Computed values

NbTaP2 (C2, no. 5), Mo-on-Ta substitution (MoTa) (site 2 of 2), 1 out of 9; r2SCAN; lattice constant a: 4.699 Å; lattice constant b: 11.42 Å; lattice constant c: 7.430 Å; mean distance from the doped site to its 6 nearest neighbours: 2.507 Å; change in volume per atom: -0.606 %
Ni3Rh (Pm-3m, no. 221); HSEsol; theoretical band gap: 0.00 eV
CrB-type TaB, Nb-on-Ta substitution (NbTa), doped with 25% niobium; PBEsol+DMFT; largest lasting moment of a d shell in the paramagnet: 0.064 μB; largest instantaneous moment of a d shell: 1.676 μB
Fe4Nb2Zr2AsP3 (Pm, no. 6); HSE06; density of states within about 0.4 eV of the Fermi level: 0.409 states/eV per atom